Simulation summary

crystal & space group & case & theory & remark & result \\
\hline
amorphous oxide of Ga and Zn in the atomic ratio 5:1 & - & O atom (bonded to 3 Ga; 3.02 Å from the defect) at interstitial H (charge -1; as H on metal; nearest metals Ga at 1.5 Å, Ga at 2.5 Å, Ga at 2.8 Å, Ga at 2.9 Å and Ga at 2.9 Å) & HSE06 on r²SCAN geometries & such values missed their lab check; a learned potential made the glass; usually not the lowest form at this charge; includes a lasting rearrangement of the glass & C_Q(¹⁷O) 5.93 MHz \\
bare (111)-oriented nickel surface & - & surface Ni atom (bonded to H and 9 Ni; level with the adsorbate-free surface's top heavy atom; one of 4 alike) beside the adsorbed product of the step H2 → H* + H* (H2 dissociates at a bond to H), adsorbed at an areal density of 1.20/nm² & RPBE ΔSCF on r²SCAN+rVV10 geometries & its calibration, in a metal, may not carry over; the product may have lower forms; about the mean of a spin-split line & Ni 2p3/2 BE (vs. E_F, one-point calibration to experiment) 851.87 eV \\
threefold-coordinated C with one dangling bond and three C neighbours, near the SiO₂/diamond(111) interface & - & 0.9 Å into the diamond from interface 1 & HSE & one site in one model; this method failed its lab check on Si and SiC & transition level above valence band of diamond (0/-1) 3.19 eV; transition level below conduction band of diamond (0/-1) 2.11 eV; Fermi level above the amorphous SiO₂ VBM at which charge states 0 and -1 have equal formation energy 6.84 eV; conduction band minimum of amorphous SiO₂ minus the (0/-1) charge transition level 0.63 eV \\
single F-for-O substitution in amorphous-phase InGaZnO₄ & - & O site originally coordinated by Zn (1.96 Å) and two In (2.03 and 2.08 Å) & r²SCAN & a learned potential made the glass; not checked against measurements; one site in one model & Fermi level, counted upwards from the conduction band minimum, at which the ion takes two electrons and parts into a neutral O vacancy and a distant ion (charge +1) 0.41 eV \\
gaseous PdCl2 & - & name: palladium dichloride & binary-encounter-Bethe (BEB) theory on G0W0 levels//ωB97X-D3(BJ) & not checked against measurements & total ionization cross section at an incident electron energy of 12 eV 0.241 Å²; total ionization cross section at an incident electron energy of 15 eV 1.98 Å²; total ionization cross section at an incident electron energy of 20 eV 4.98 Å²; total ionization cross section at an incident electron energy of 30 eV 8.80 Å²; total ionization cross section at an incident electron energy of 50 eV 11.8 Å²; total ionization cross section at an incident electron energy of 70 eV 12.4 Å² \\
the reaction Ir(cod)(Cp)* + H* → Ir(cod)* + CpH* on Ir(211) & - & cod: 1,5-cyclooctadiene & RPBE//rev-vdW-DF2 & this method puts whole depositions too far uphill; an adsorbate's ring lies on the surface, and has nearly left its metal & ΔE_rxn (species adsorbed separately) -1.85 eV \\
dissociation SiH₂Cl₂* → SiHCl₂* + H* on the mixed Ru/Si-terminated RuSi(110) surface (CsCl structure) precovered with 16.5 Ru atoms per nm² & - & simulation cell of 0.97 nm² in the surface plane & harmonic transition-state theory on RPBE//rev-vdW-DF2 & the surface itself rearranges; the program warned about an electronic state; no saddle was found on the path; further bonds break past the saddle & common logarithm of the reaction probability per molecule striking the surface from the gas at 300 °C -5.9 \\
AuAl₂ (purple plague) & Fm3̄m & Nᵢ–V_Al pair & RPBE + defect scattering theory & not checked against measurements; spin-orbit coupling would change it; only metastable, as the same atoms are lower as a pair & dρ_0/dc (c → 0) 22.0 μΩ cm per at.% \\
gaseous Te(tBu)Cl & - & name: (tert-butyl)chlorotellurium & binary-encounter-Bethe (BEB) theory on G0W0 levels//ωB97X-D3(BJ) & this method missed its lab check & total electron ionization (EI) cross-section maximum 20.8 Å² \\
N penetration TS at NiSi(010) (Ni/Si-terminated) & - & axes b < a < c, the most weakly bound atom of an adsorbed layer of 10.4 N atoms/nm² (6 per cell), with the others left on the surface, between its most stable site up to 2.15 Å deep and that 2.15 to 4.3 Å deep & rev-vdW-DF2 & a whole plane shifted sideways, so it may depend on the slab's size & z(N) − z(top atoms of clean surface) -2.59 Å; N–Si nearest-neighbour distance 1.83 Å; N–Ni nearest-neighbour distance 1.85 Å; distance from N to its nearest N neighbor in the adlayer 3.67 Å; Bader charge on N -1.75 e \\
pristine (110) face of NiAl & - & ordered monolayer of the phosphonic acid C8H19O3P (R-PO(OH)2 → RPO3H* + ½ H2, R = octyl), areal density 4.33 nm⁻², 1-molecule supercell & optB88-vdW on rev-vdW-DF2 geometries & this kind of calculation missed its lab check; such changes were mostly too negative; noisy by about 0.05 eV & work function difference (coated minus uncoated) -1.90 eV \\
rutile TiO2 & P42/mnm & vanadium (V, which isn't a vacancy) on Ti's site, net spin 1 μB at charge 0 and 2 μB at charge -1 & HISS & depends on the cell's size & ΔQ in the one-dimensional configuration coordinate diagram (0/-1) 2.57 amu^½ Å; largest atomic displacement between the 0 and -1 charge states 0.19 Å \\
bare monoclinic ZrO2(-111) & - & ordered monolayer of the phosphonic acid C12H11O3P (R-PO(OH)2 → RPO3H* + H*, R = biphenyl-4-yl, H* on a surface anion) & optB88-vdW on rev-vdW-DF2 geometries & not checked against measurements; a small difference, which magnifies errors; at one density or more, a proton has passed between the heads, so the equation gives their average form; at one density or more, protons moved, so the layer isn't quite the equation's product & ΔE per added molecule (2.25 → 4.51 molecules/nm², ΔE < 0 favorable) -3.0 eV \\
Ge(100)-2×1 saturated with one SH and one H per dimer (SH groups aligned on one side of the row) & - & band of the bend of SH bonded to Ge (the higher in wavenumber of 2 such; one mode per cell) at the reacting site before the step S-H* + HfCl4 → S-HfCl3* + HCl, lateral cell size 1.3 nm² & rev-vdW-DF2 & not checked against measurements & IR band intensity per simulation cell (electric field along the surface normal) 0.3 km/mol \\
gaseous VHEt3⁺ & - & triplet, rearranged, cation of: triethylhydridovanadium & ωB97X-D3(BJ) & - & Hirshfeld charge of the vanadium atom 0.38 e; Hirshfeld spin on V 1.94 \\
SiC & P63mc & interstitial He at the triple Shockley stacking fault (5,3) on (0001), 4H polytype, Zhdanov numbers counted towards the Si face, charge 0 & PBEsol on rescaled r²SCAN geometries (VASP) & not checked against measurements & E_seg to the most favorable site near the fault center (negative = binding) -0.005 eV \\